DFT results

| Crystal | Symmetry | System | Theory | Volume per atom [Å³ per atom] |
|---|---|---|---|---|
| CoFe2Ge | #216 | - | BEEF-vdW | 11.7 |
| HgCaO2 | #166 | uniaxial strain ε = +1.5% along [11-20] | PET-OMAD-S (machine-learned potential) | 17.1 |
| HfTaSnSe6 | P3m1 | - | vdW-DF2 | 27.8 |
| TlGaSSe | C2/m | +1.5% uniaxial strain along [100] | r2SCAN+rVV10 | 24.4 |